{"formula": "C replacing Si at the Σ5 (310) symmetric tilt boundary about [001] in fluorite-structured NiSi₂", "case": "substitutional at the most open Si site, one solute per 0.92 nm²", "xc": "r2SCAN", "remark": "not checked against measurements", "segregation energy from its most stable form, off the lattice sites beside an empty Si site, in bulk NiSi2 (negative if bound) [eV]": -2.12}
{"formula": "C substituting for Si at the metastable form of the coincidence interface of Si-terminated NiSi2(111) with N-terminated TiN(111)", "case": "solute occupying an Si site 0.6 Å from the interface plane, one per 0.88 nm², surface cells matched 7:12, rotated by 10.9°, TiN strained -2.8% and -2.8%", "xc": "r2SCAN", "remark": "not checked against measurements; an idealized interface, with no sites tried inside the TiN; the clean interface may be only metastable; the solute relaxes over 1 Å off that site", "segregation energy from its most stable form, off the lattice sites beside an empty Si site, in bulk NiSi2 (negative if bound) [eV]": -1.07}
{"formula": "C substituting for Si at the metastable form of the coincidence interface of Si-terminated NiSi2(111) with O-terminated α-quartz SiO2(0001)", "case": "substituting for Si 2.0 Å from the interface plane, one solute atom per 0.88 nm², matched at 7:4 surface cells, rotated by 19.1°, SiO2 strained by 2.4% and 2.4%", "xc": "r2SCAN", "remark": "not checked against measurements; an idealized interface, with no sites tried inside the SiO2; the partner has distorted; the clean interface may be only metastable", "segregation energy from its most stable form, off the lattice sites beside an empty Si site, in bulk NiSi2 (negative if bound) [eV]": -0.70}